Calculations on TaNbSiGe [Pmm2, #25] (under an applied pressure of 16 GPa) with PBE yield a cell volume per atom of 15.3 A^3/atom.
With MACE-MPA-0 (machine-learned potential), we obtain for MnW2Si [Fm-3m, #225] (remark: not the ground state) a frequency of the lowest Γ-point optical mode (negative values denote imaginary frequencies) of -110.6 cm⁻¹.
With PBE, we obtain for Li6SiWSe8 [P-42m, #111] a density of 3.017 g/cc, an average distance from each atom to its closest neighbor of 2.414 Å, a lattice constant a of 6.282 Å, a c lattice constant of 12.35 Å and a mean distance between the Se site and its first-shell neighbors of 2.461 Å.
With PBE, we obtain for a sheet of AsSbSTe2 (-2% biaxial strain in its plane) an ionization potential of 4.70 eV.